Q: What does r²SCAN give for BaLaNi2 in Amm2?
A: The elastic constant C11 is 50.8 GPa, the elastic constant C12 is 11.4 GPa, the elastic constant C13 is 14.3 GPa, the elastic constant C22 is 55.2 GPa, the elastic constant C23 is 14.0 GPa and the elastic constant C33 is 26.5 GPa.

Task: estimate the r²SCAN result for Y6Si2Bi in Immm, orthorhombic.
Answer: DOS at the Fermi level (SOC included) 0.57 per eV per atom

Q: What does r²SCAN give for Au2Mg in Cmcm, orthorhombic?
A: The reflectivity at 450 nm is 63 %, the reflectivity at 550 nm is 83 %, the reflectivity at 633 nm is 86 % and the reflectivity at 650 nm is 86 %.

Q: What does r²SCAN give for SnCoTi10Sb4 in I422, tetragonal?
A: The ⟨q_Bader⟩(Ti) is 0.98 e, the ⟨q_Bader⟩(Co) is -1.47 e, the ⟨q_Bader⟩(Sn) is -1.46 e and the ⟨q_Bader⟩(Sb) is -1.72 e.

Q: What does r²SCAN give for AgPd2Sb in Fm-3m, cubic?
A: The average Bader volume of Pd is 16.9 Å³, the average Bader volume of Ag is 15.8 Å³ and the average Bader volume of Sb is 19.0 Å³.

Q: What does r2SCAN+rVV10 give for C9H14O3 in P-1?
A: The modulus of elasticity in shear is 5.3 GPa, the Young's modulus of elasticity is 14.0 GPa, the Poisson's ratio is 0.32, the ρ_calc is 1.27 g/cc, the bulk modulus under hydrostatic loading is 12.3 GPa and the elastic anisotropy index Aᵁ is 1.7.

Q: What does r2SCAN shifted to the HSE06 gap give for CsZnGaF6 in Imma?
A: The na(589 nm) is 1.48, the refractive index nb at 589 nm is 1.47 and the refractive index at 589 nm for light polarized along c is 1.48.

Q: What does r2SCAN+rVV10 shifted to the HSE06 gap give for AsTeCl in P3m1, trigonal?
A: The ordinary refractive index at 589 nm is 4.67 and the refractive index at 589 nm for light polarized along c is 3.76.